Simulation summary

Crystal	Space group	Case	Functional	Remark	Result	expt.
PbS3Zr	Pm-3m	-	LDA	-	Poisson's ratio (Hill average) 0.341; longitudinal speed of sound in a polycrystal 4.849 km/s; transverse speed of sound in a polycrystal 2.383 km/s; elastic Debye temperature 278.2 K	-
As2In7P5	I-4m2	-	GFN1-xTB (tight binding)	-	volume 27.0 Å³ per atom	-
Al8IrPt4Rh	P2/m	-	PET-OMat-S (machine-learned potential)	-	energy of formation -1.00 eV per atom	-
CoNi3Ru2Si6	P4mm	-	MACE-MPA-0 (machine-learned potential)	-	bulk modulus 173 GPa	-
HfO8P2Sr	P-3m1	-	LDA+U	-	computed band gap 4.08 eV	-
AlIS	P2_1/m	-	HSE06+D3(BJ)	-	volume 28.2 Å³ per atom	-
HOY	F-43m	in the unit cell of LaOH	LDA (VWN)	-	mean electron mass 0.65 electron masses	-
molybdenum(VI) fluoride	Im-3m	under 6 GPa pressure	HSE06+D3	without LO-TO splitting	top optical phonon 838 cm⁻¹	-
ST12 carbon	-	-	GFN1-xTB (tight binding)	-	bulk modulus 496 GPa	C (diamond, Fd-3m): bulk modulus 420 GPa (single crystal)
Cd3MgS10Zn6	Pm	-	OFR2	-	hole mass (harmonic mean over directions) 0.528 m_e	-
As5BGa2In2	R3m	biaxially strained by -1.5% in the (0001) plane	r2SCAN	-	density of states within about 0.2 eV of the Fermi level 0.029 states/eV per atom; energy relative to the unstrained cell 4.806 meV/atom; mean in-plane stress, positive in tension -2.231 GPa	-
KNaO6Ta2	Amm2	biaxially strained by +1.5% in the (001) plane	MACE-MPA-0 (machine-learned potential)	-	energy relative to the unstrained cell 6.148 meV/atom; mean in-plane stress, positive in tension 5.010 GPa	-